Calculated properties

## Zr3MoC4 (#12)
DFT-PBEsol results
mean atomic volume: 12.0 Å³ per atom